DFT results

Task: estimate the HSE06 result for TiCo2As2 (P-3m1) (+1.5% uniaxial strain along [1-100]).
Answer: density of states within about 0.2 eV of the Fermi energy 0.365 states/eV per atom

Q: What does vdW-DF-C09 give for Ba2HfTaO6 (P4/mmm)?
A: The mean atomic volume is 14.0 Å^3/atom.

Task: estimate the BEEF-vdW result for KHCl2 (R-3m).
Answer: lowest optical phonon frequency at Γ (imaginary shown as negative) -43.09 1/cm

Task: estimate the PBEsol+SOC result for L21 Fe2MnSi.
Answer: density of states within about 0.2 eV of the Fermi energy 1.003 states/eV per atom, largest on-site spin moment 2.428 μB and maximum magnitude of the site-projected orbital moment 0.014 μB

Task: estimate the PBEsol result for AlPt7 (Fm-3m).
Answer: heat of formation -0.35 eV atom⁻¹

Task: estimate the r2SCAN result for Ti3ZrHf4O4 (Cm) (under biaxial strain of -1.6% in the (010) plane).
Answer: mean atomic volume 13.9 Å^3/atom

Task: estimate the PBEsol result for Hf5Mn4Ru (P4/mmm) (remark: doubtful).
Answer: net magnetic moment μ 0.12 μB per atom

Q: What does PBEsol give for Au5MgP (P4/mmm)?
A: The density of states within about 0.2 eV of the Fermi energy is 0.356 states/eV per atom.